* a-InGaZnO4 (cooling rate 3 K/ps), O atom (bonded to 2 Ga and 2 Zn; to 2 Ga and 1 Zn without the defect; 2.63 Å from the defect) at interstitial H (charge -1; as H on metal; nearest metals Zn at 1.5 Å, Ga at 2.5 Å, Ga at 2.7 Å, In at 2.9 Å and Ga at 3.0 Å): LAK on r2SCAN geometries (remark: such values missed their lab check; a learned potential made the glass; usually not the lowest form at this charge; includes a lasting rearrangement of the glass) NQCC C_Q for ¹⁷O 2.48 MHz
* a-InGaZnO (In:Ga:Zn = 2:1:1), O atom (bonded to 2 In and 1 Zn; to 3 In and 1 Zn without the defect; 3.81 Å from the defect) at an O vacancy holding one H (charge -1; as H on metal; the missing O was bonded to 4 In; nearest metals In at 1.9 Å, In at 2.4 Å, In at 2.7 Å, In at 2.9 Å and In at 3.5 Å): LAK on r2SCAN geometries (remark: such values missed their lab check; a learned potential made the glass; it may ionize in a larger cell; metals trap two of the electrons, and in HSE06 such forms are almost never as stable as charge +1; the sign means little, as η is near 1) NQCC C_Q for ¹⁷O 3.27 MHz
* a-InGaZnO (In:Ga:Zn = 3:1:1), O atom (bonded to 3 In and 1 Zn; 3.62 Å from the defect) at an O vacancy (charge 0; the missing O was bonded to 2 In and 2 Zn; nearest metals In at 1.8 Å, Zn at 2.0 Å, Zn at 2.1 Å, In at 2.4 Å and Zn at 3.2 Å): r2SCAN (remark: such values missed their lab check; a learned potential made the glass) NQCC C_Q for ¹⁷O 1.88 MHz, electric field gradient asymmetry parameter 0.71
* a-InGaZnO (In:Ga:Zn = 1:3:2), O atom (bonded to 1 Ga and 3 Zn; 3.20 Å from the defect) at an O vacancy (charge 0; the missing O was bonded to 1 In, 1 Ga and 2 Zn; nearest metals Ga at 1.5 Å, Zn at 1.5 Å, Zn at 2.3 Å, In at 2.7 Å and Ga at 3.4 Å): HSE06 on r2SCAN geometries (remark: such values missed their lab check; a learned potential made the glass) NQCC C_Q for ¹⁷O 2.69 MHz
* a-InGaZnO (In:Ga:Zn = 1:1:2), O atom (bonded to 4 In at 2.21 to 2.34 Å), quenched, defect-free, sample ID 6: r2SCAN with semicore states (remark: such values missed their lab check; a learned potential made the glass) NQCC C_Q for ¹⁷O 4.44 MHz
* a-InGaZnO (In:Ga:Zn = 1:2:1), O atom (bonded to 3 Ga; 3.73 Å from the defect) at interstitial H (charge -1; as a hydroxyl; nearest metals Ga at 2.3 Å, In at 2.4 Å, Ga at 2.6 Å, Zn at 2.6 Å and In at 2.6 Å): LAK on r2SCAN geometries (remark: such values missed their lab check; a learned potential made the glass; metals trap two of the electrons, and in HSE06 such forms are almost never as stable as charge +1; includes a lasting rearrangement of the glass) NQCC C_Q for ¹⁷O 4.92 MHz